1. GeSi13 (#160), neutral point defect v_Si (site 9 of 13), silicon-rich, 42 atoms/cell: DFT-PBE defect formation energy 3.47 eV
2. Bi2Sb4Te9, neutral point defect v_Te (site 8 of 9) in a sheet, 30-atom supercell, referenced to the pure elements: DFT (LDA) (remark: doubtful: it includes the strain energy of another functional's geometry) defect formation energy 1.37 eV
3. CNNb2 (#166), neutral point defect v_C, 28-atom supercell, referenced to the pure elements: MACE-MPA-0 (machine-learned potential) defect formation energy 0.66 eV
4. AlAsGa2P2 (#156), neutral point defect Ga_i, 24-atom supercell, referenced to the pure elements: DFT-PBE (remark: doubtful: it includes the strain energy of another functional's geometry) defect formation energy 3.55 eV
5. AgAu7 (#225), neutral point defect v_Au (next to 2 Ag and 10 Au), silver-rich, 32 atoms/cell: DFT (r2SCAN) defect formation energy 0.50 eV
6. Al5As3P2 (#160), neutral point defect v_Al (site 3 of 5), 70-atom supercell, referenced to the pure elements: DFT (r2SCAN) (remark: doubtful: it includes the strain energy of another functional's geometry) defect formation energy 5.25 eV
7. La2Si3O9 (P63/m), neutral La vacancy, 28-atom cell, from the pure elements: DFT (LDA) defect formation energy 15.78 eV
8. LaRu2Si2 (I4/mmm), neutral Si vacancy, 25-atom cell, from the pure elements: SevenNet-l3i5 (machine-learned potential) defect formation energy 3.80 eV
9. AlGa3Mg2O8 (#8), neutral point defect v_O (site 6 of 6), 28-atom supercell, referenced to the pure elements: PBE+D3 (remark: doubtful: it includes the strain energy of another functional's geometry) defect formation energy 4.63 eV
10. Al2AsP (#115), neutral point defect Al_As, 32-atom supercell, referenced to the pure elements: DFT (LDA) defect formation energy 3.96 eV
11. IrO8Ru3 (#12), neutral point defect v_O (site 3 of 3), 24-atom supercell, referenced to the pure elements: DFT-PBE (remark: doubtful: it includes the strain energy of another functional's geometry) defect formation energy 3.54 eV
12. Ga4TeSeS2, neutral Te-on-Se antisite in a sheet, 32-atom cell, from the pure elements: MACE-MPA-0 (machine-learned potential) defect formation energy 0.63 eV
13. S3SeSn2 (#2), neutral point defect Se_i, 24-atom supercell, referenced to the pure elements: DFT (LDA) defect formation energy 1.72 eV
14. SiSn (P3m1), neutral Sn vacancy (site 1 of 3), 24-atom cell, Si-rich: DFT-PBE (remark: doubtful: it includes the strain energy of another functional's geometry) defect formation energy 1.80 eV
15. CdHgMg2Te4 (#6), neutral point defect v_Mg (site 2 of 2), 32-atom supercell, referenced to the pure elements: DFT (r2SCAN) defect formation energy 4.10 eV
16. GeN4Si2 (#74), neutral point defect v_N (next to 1 Ge and 3 Si), 28-atom supercell, referenced to the pure elements: MACE-MPA-0 (machine-learned potential) defect formation energy 3.92 eV
17. PtS6Sn2 (#164), neutral point defect S_Sn, 36-atom supercell, referenced to the pure elements: rev-vdW-DF2 (remark: doubtful: it includes the strain energy of another functional's geometry) defect formation energy 2.11 eV
18. In7P2As5 (R3m), neutral As vacancy (site 2 of 5), 42-atom cell, from the pure elements: DFT (r2SCAN) defect formation energy 2.94 eV
19. rutile-type iridium oxide, neutral point defect C_i, iridium-rich, 24 atoms/cell: DFT-PBE defect formation energy 3.86 eV
20. Pb2SSe (#166), neutral point defect Pb_i, 28-atom supercell, referenced to the pure elements: SevenNet-l3i5 (machine-learned potential) defect formation energy 2.22 eV
21. NbSe3TeW (#156), neutral point defect v_Nb, 24-atom supercell, referenced to the pure elements: rev-vdW-DF2 defect formation energy 4.24 eV
22. C5Si3Ti2 (#156), neutral point defect Li_i, 30-atom supercell, referenced to the pure elements: DFT-PBE (remark: doubtful: the cells may differ in a second way, such as a distortion that only some of them made, so their differences needn't come from the stated change) defect formation energy 1.12 eV
23. MgO6Zn5 (#157), neutral point defect v_O (site 2 of 3), 36-atom supercell, referenced to the pure elements: DFT-PBE defect formation energy 3.74 eV
24. Ge2N8Si3Sn (#6), neutral point defect Si_Ge (site 1 of 2), 42-atom supercell, referenced to the pure elements: PBE+D3 (remark: doubtful: it includes the strain energy of another functional's geometry) defect formation energy -2.66 eV
25. VCoSi (I-4m2), neutral Co vacancy, under -1% of biaxial strain in the (001) plane (on the ordered crystal's own axes), 24-atom cell, from the pure elements: DFT-PBEsol defect formation energy 3.11 eV
26. SSeZn2 (#115), neutral point defect Se_S, biaxially strained by +3% in the (001) plane, supercell of 32 atoms, pure-element chemical potentials: PET-OMat-S (machine-learned potential) defect formation energy 0.14 eV
27. tetragonal SrTiO3 (I4/mcm), neutral Ti vacancy, 30-atom cell, from the pure elements: DFT (LDA) (remark: doubtful: it includes the strain energy of another functional's geometry) defect formation energy 15.71 eV
28. As5Ga2In3 (#8), neutral point defect In_As (site 5 of 5), 30-atom supercell, referenced to the pure elements: DFT (r2SCAN) defect formation energy 2.11 eV
29. Bi4SnTe7 (#164), neutral point defect Bi_Te (site 1 of 4), 36-atom supercell, referenced to the pure elements: DFT (LDA) defect formation energy 1.11 eV
30. NbO8Ti3 (#10), neutral point defect v_O (site 3 of 4), 24-atom supercell, referenced to the pure elements: DFT-PBE defect formation energy 5.48 eV
31. PbSb2Ti (#160), neutral point defect v_Pb, 28-atom supercell, referenced to the pure elements: PET-OMat-S (machine-learned potential) defect formation energy 0.81 eV
32. AlBe2GaIr4 (#166), neutral point defect Be_Ga, 32-atom supercell, referenced to the pure elements: DFT (r2SCAN) defect formation energy 0.16 eV